Calculations on the step O<sub>3</sub>* → O<sub>2</sub>* + O* on hfac-precovered Ir(111) (1.9 hfac/nm²) (1.61 nm² cell, hfac: hexafluoroacetylacetonate) with optB88-vdW//rev-vdW-DF2 (remark: the same calculation in rev-vdW-DF2 missed its lab check on clean surfaces' barriers; the layer rearranges into a higher form than its reference, and a lower one may exist; an adsorbed state may be short-lived; it may split as it lands; no saddle, as the path falls straight to the products; the top lies below the separated reactants or products) yield a peak energy of the proposed reaction pathway with respect to the adsorbed reactant of -0.06 eV.
With rev-vdW-DF2, we obtain for the reaction Cu(iPr-amd)* → Cu* + iPr-amd* on Al-terminated θ-CuAl2(001) precovered with 16.4 H per nm² (1.83 nm² cell, iPr-amd: N,N'-diisopropylacetamidinate) (remark: this method missed its lab check on clean surfaces' barriers; the surface itself rearranges; the layer rearranges into a higher form than its reference, and a lower one may exist; may include a further rebuilding of the surface; the barrier may be far too high, as the top wasn't joined to the reactant; no saddle, as the path falls straight to the products) a peak energy of the proposed reaction pathway with respect to the adsorbed reactant of 1.50 eV.